Simulation summary

r2SCAN+rVV10 predicts that the reaction Si-H + CH3OH → Si-OCH3 + H2 of one molecule with one Si-H bond in amorphous SiC:H with a hydrogen content of 42 at.% (simulation cell Si40C44H60) (at one 1.5 Å bond picked for a low transition state and for a low product, with the attacked Si bonded to 1 H and 3 C, and the leaving H to 1 Si) (remark: the glass is a bond-switching model) has a calculated band gap E_g at Γ of the pristine host (no molecule present) of 2.92 eV, a calculated band gap E_g of the simulation cell (Γ point, pre-reactive complex) of 2.94 eV, a calculated Γ-point band gap of the cell at the transition state of 2.91 eV and a calculated supercell band gap at Γ in the product state of 2.94 eV.